Simulation summary

We ran DFT (PBEsol) on ordered YGa0.75Al0.25N2 [P3m1] and found that its crystal density is 5.080 g/cm³, its mean nearest-neighbour (NN) spacing is 2.042 Å, its a-axis length is 3.447 Å, its unit-cell parameter c is 22.36 Å and its mean distance between the yttrium site and the 4 closest atoms is 2.196 Å.
We ran DFT (r2SCAN) on AlSc4InN6 [C2/m] and found that its crystal density is 5.027 g/cm³, its mean nearest-neighbour (NN) spacing is 2.172 Å, its a-axis length is 5.496 Å, its unit-cell parameter b is 9.429 Å, its unit-cell parameter c is 5.488 Å and its β (conventional cell) is 109.5 °.
When RbCuScN2 [P-4m2] is calculated with DFT (PBE), the crystal density is 3.883 g/cm³, the mean nearest-neighbour (NN) spacing is 2.289 Å, the a-axis length is 3.855 Å, the unit-cell parameter c is 6.387 Å and the mean distance between the scandium site and the 4 closest atoms is 2.100 Å.
We ran DFT (r2SCAN) on TaTiC [P-3m1] and found that its crystal density is 9.887 g/cm³, its mean nearest-neighbour (NN) spacing is 2.162 Å, its a-axis length is 3.079 Å, its unit-cell parameter c is 9.851 Å and its mean distance between the titanium site and the 3 closest atoms is 2.140 Å.